First-principles data

Ca-doped Cu(111)/bcc Ta(110) coincidence interface (0.78 nm² of interface per solute atom, supercell with 14:10 surface cells, rotation angle 10.2°, in-plane strains in Ta of 3.1% and -2.7%) was studied in r²SCAN (remark: not checked against measurements; an idealized interface, with no sites tried inside the Ta; the conductor would break within itself first), where its free-surface segregation energy from a substitutional site in bulk Cu (negative if bound) (solute on the Cu fracture surface) equals -2.44 eV.

Within rev-vdW-DF2//r2SCAN+rVV10, the etch step (*Br)(*P)InBr2 → the surface without it + InBr3(g) (InBr3 leaving; once the site has reacted with 3 Br2) on InP (110) surface, no adsorbates (surface area of 1.47 nm² per cell) (remark: not checked against measurements; it's only for a move to another site; the saddle may be that of another motion) is found to have an activation barrier of 0.54 eV, a reverse barrier (from an intermediate) of 1.22 eV and an overall barrier (largest rise from any state to a later one, desorption included) of 1.99 eV.

the second transition structure in the aqueous cleavage of the Si-N bond of Si(CH2SiH3)(OH)2-NHSiH3 (a cluster model of SiCN) by OH⁻ in the presence of N(CH3)4⁺ (3 further explicit waters, etchant at 1 mol/L, its parts already together, associative path; at this point: H transfer) was studied in B3LYP-D4/C-PCM, where its Si-N distance (bond to the leaving group) equals 1.944 Å and its magnitude of the imaginary frequency equals 1059 cm-1.

transfer of H from adsorbed Mo((CH3)3CN)2Cl2 to the surface, giving Mo(CH3C(CH2)(CH3)N)((CH3)3CN)Cl2* and H*, on Mo(110) carrying 14.3 Al per nm² (in-plane cell area 1.75 nm²) was studied in rev-vdW-DF2 (remark: this method missed its lab check on clean surfaces' barriers; an adsorbed state may be short-lived; it may split as it lands), where its activation barrier from the adsorbed reactant equals 0.97 eV.

An O atom (bonded to 4 Zn; 3.44 Å from the defect) at an O vacancy (charge 0; the missing O was bonded to 1 Ga and 3 Zn; nearest metals Ga at 1.6 Å, Zn at 1.7 Å, Zn at 1.8 Å, Zn at 2.7 Å and Zn at 3.0 Å) in amorphous In-Ga-Zn oxide (In:Ga:Zn = 1:3:6) was studied in LAK on r2SCAN geometries (remark: such values missed their lab check; a learned potential made the glass), where its quadrupole coupling C_Q of ¹⁷O equals -1.32 MHz.

Hf on Al's site in wurtzite AlN in P63mc (charge -1, spin 1, about Cs symmetry, nucleus: Al with 4 N at 1.84 to 1.91 Å, 5.25 Å from the atom with the most spin) was studied in PBEsol on HSE06 geometries (remark: the ground state is unsure; the isotropic part lacks core polarization), where its isotropic ²⁷Al hyperfine coupling a equals 36.7 MHz and its axial ²⁷Al hyperfine coupling b (A∥ = a + 2b) equals 1.15 MHz.

Within harmonic transition-state theory on optB88-vdW//rev-vdW-DF2, the reaction IrCp(CO)2* → IrCp(CO)* + CO* on Ir(211) precovered with 5.5 H per nm² (in-plane cell area 1.82 nm²) (remark: the same calculation in rev-vdW-DF2 missed its lab check on clean surfaces' barriers; may be too fast, as any rise to the separated fragments isn't counted) is found to have a log10 of the reaction probability per collision from the gas (300 °C, if the layer doesn't block it) of 0.0.

the reactant complex of the gas-phase ligand exchange WOF4 + SiH3N(CH3)2 → WO(N(CH3)2)F3 + SiH3F (singlet) was studied in PBE0-D3(BJ)//ωB97X-D3(BJ) (remark: not checked against measurements), where its enthalpy at 298 K relative to the separated reactants equals -85.9 kJ/mol.

A surface Cu atom (bonded to 8 Cu, and to Cl of the adsorbate; 0.1 Å above the adsorbate-free surface's top heavy atom; one of 6 alike) beside reacted SiCl4 (split into Cl3Si (on Cu) and Cl (on Cu)) on bare Cu(100) slab (coverage = 0.99/nm2) was studied in RPBE ΔSCF on r2SCAN+rVV10 geometries (remark: its lab check passed, but had no case like this; other products may be lower), where its core-level Cu 2p3/2 binding energy (from the Fermi level, calibrated to one measured line) equals 932.49 eV and its core-level Cu 2p3/2 binding-energy shift (relative to the substrate's own line) equals -0.32 eV.

Within RPBE//rev-vdW-DF2, AlH(CH3)2* + CuCl* → AlH(CH3)2Cl* + Cu* over the Al/Cu-terminated (101) face of theta-CuAl2 (remark: further bonds break past the saddle) is found to have an activation barrier from the separately adsorbed reactants of 0.25 eV.

Dissolved Nb in zirconium(IV) carbide in #225 (chemical potentials bounded by the elemental phases or spontaneous vacancy formation, competing compounds not considered) was studied in optB86b-vdW on r2SCAN geometries (remark: the same calculation in r2SCAN missed its lab check; this route is in doubt), where its equilibrium activation energy of diffusion by Zr vacancies, from its most stable site (Zr-rich) equals 12.63 eV and its equilibrium activation energy of diffusion by Zr vacancies, from its most stable site (C-rich) equals 11.45 eV.

An In atom (bonded to 5 O; 3.82 Å from the defect) at an O vacancy holding one H (charge -1; as H on metal; the missing O was bonded to 3 In; nearest metals In at 2.0 Å, In at 2.1 Å, In at 2.3 Å, In at 3.1 Å and In at 3.3 Å) in amorphous In-Ga-Zn oxide (In:Ga:Zn = 4:1:1) was studied in HSE06 on r2SCAN geometries (remark: such values missed their lab check, which had only other elements; a learned potential made the glass; metals trap two of the electrons, and in HSE06 such forms are almost never as stable as charge +1; includes a lasting rearrangement of the glass), where its quadrupole coupling C_Q of ¹¹⁵In equals 355 MHz.

The reaction Y-O + NH3 → Y-NH2 + H-O of one molecule with one Y-O bond in a-Y2O3 (reacting Y–O bond of 2.19 Å, one selected for a low-lying TS, attacked Y 6-fold coordinated by O, leaving O with 3 Y neighbours at 113° and 124° to the bond, molecule not yet present) was studied in r2SCAN+rVV10 (remark: a learned potential made the glass), where its Bader charge of the attacked Y equals 2.19 e and its Bader charge of the leaving O equals -1.46 e.

An O atom (bonded to 1 In and 2 Ga; 2.87 Å from the defect) at an O vacancy (charge +2; the missing O was bonded to 1 In and 2 Ga; nearest metals Ga at 2.1 Å, In at 2.3 Å, Ga at 3.1 Å, Ga at 3.5 Å and In at 3.6 Å) in amorphous In-Ga-O with In:Ga = 1:5 was studied in r²SCAN (remark: such values missed their lab check; a learned potential made the glass), where its quadrupole coupling C_Q of ¹⁷O equals 4.94 MHz and its field-gradient asymmetry η equals 0.46.

γ-InSe (R3m) with Br on 2% of the Se sites (3.4×10²⁰ cm⁻³) (bulk layered crystal, periodic array of neutral dopants, site beside 3 In (in its layer's upper half, along z), at the undoped r2SCAN+rVV10 lattice, site symmetry 3m, no spin-orbit coupling) was studied in LAK on r2SCAN+rVV10 geometries (remark: not checked against measurements; another form is close in energy, and other methods may prefer it), where its number of free electrons per dopant equals 1.

Within r2SCAN molecular dynamics, the recoil ejection of OSiF3 from the surface of α-cristobalite SiO2(101) with 4.9 F per nm², then modified (O replaced by 2 F: 3.7 per nm²) (kick along the outward normal to the group OSiF3 as a whole, which has 1 O-Si bond to the surface and whose O lies 2.54 Å below the highest atom, 1.63 nm² cell at 0 K, one trajectory after a recoil of 13.1 eV) is found to have a kinetic energy of the OSiF3 along the normal (at 134.38 fs) of 1.59 eV.

Within RPBE//rev-vdW-DF2, surface-bound C2H5 on the mixed Al/Ru-terminated (110) plane of RuAl (in-plane cell area 1.01 nm²) (remark: not checked against measurements) is found to have a mean formation energy per adsorbate (7.9 per nm², against CH4(g) and H2(g)) of 2.41 eV and a mean formation energy per adsorbate (8.9 per nm², against CH4(g) and H2(g)) of 2.73 eV.

B(i) diffusion in cobalt disilicide in #225 (resting state: B_Co + kicked-out Co) was studied in r2SCAN+rVV10 + harmonic transition-state theory on rescaled r2SCAN geometries and vibrations (remark: not checked against measurements; the lowest interstitial has a host atom off its site, which may take a high barrier to reach; in the undisturbed crystal it would dissolve less, bind to vacancies much more strongly and perhaps move faster; reaching this path from the most stable site may cost more), where its log10 of the diffusivity in m²/s (100 °C) equals -41.1, its log10 of the diffusivity in m²/s (400 °C) equals -25.6, its log10 of the diffusivity in m²/s (800 °C) equals -18.4, its activation energy of diffusion (Arrhenius slope at 400 °C) equals 2.57 eV and its log10 of the diffusion prefactor D0 in m²/s (400 °C) equals -6.3.

the gas-phase protolysis HfF4 + CH3SH → Hf(CH3S)F3 + HF was studied in ωB97X-D3(BJ), where its Hf-F distance (reacting bond in the first reactant) equals 1.90 Å, its Hf-F Mayer bond order (reacting bond in the first reactant) equals 0.98, its Hirshfeld charge on the Hf in the first reactant equals 1.07 e, its H-S distance (reacting bond in the second reactant) equals 1.34 Å and its H-S Mayer bond order (reacting bond in the second reactant) equals 0.98.

Within RPBE//rev-vdW-DF2, atomic Al adsorbed on Al-terminated NiAl(100) (remark: the same calculation in rev-vdW-DF2 missed its lab check) is found to have a formation energy (against Al(s)) of -0.49 eV.

Within HSE06 on r2SCAN geometries, an O atom (bonded to 1 In and 2 Ga; 2.54 Å from the defect) at an O vacancy (charge +2; the missing O was bonded to 1 In, 2 Ga and 1 Zn; nearest metals In at 2.1 Å, Zn at 2.3 Å, Ga at 2.4 Å, Ga at 2.4 Å and In at 2.8 Å) in amorphous In-Ga-Zn oxide (In:Ga:Zn = 1:3:2) (remark: such values missed their lab check; a learned potential made the glass) is found to have a quadrupole coupling C_Q of ¹⁷O of 4.31 MHz.

the aqueous equilibrium [Ga(C2O4)2(H2O)2]⁻ + C2O4²⁻ ⇌ [Ga(C2O4)3]³⁻ + 2 H2O (ligand, in any protonation state: oxalate) was studied in r2SCAN-D4/SMD//B3LYP-D4 with 12 explicit outer waters (remark: the same calculation in ωB97M-V/SMD missed its lab check; the method's mean absolute error on like measurements is 2.9 log units), where its log10 of the binding constant at 25 °C equals 2.3.

Within r2SCAN on r2SCAN+rVV10 geometries, the reaction Si-O + HF → Si-F + H-O of one molecule with one Si-O bond in a-La2Si2O7 (one bond selected for low product energy, r = 1.64 Å, CN(attacked Si) = 4 O, CN(leaving O) = 1 Si + 2 La, angles to the bond at the leaving atom 96° and 108°) (remark: not checked against measurements; a learned potential made the glass; other bonds change too; the search is unsure in glasses with a metal) is found to have an energy of the molecule beside the bond before it reacts (relative to the free gas and the empty glass) of -0.66 eV.

Within PBEsol on r2SCAN geometries, Mg(i) diffusion in Ta4N5 in #87 (remark: not checked against measurements; a lower path may be missing) is found to have a migration barrier (along [001]) of 4.94 eV, a upper bound on the migration barrier (in all three dimensions) of 5.57 eV and a solution energy at the highest saddle (against bulk Mg) of 4.49 eV.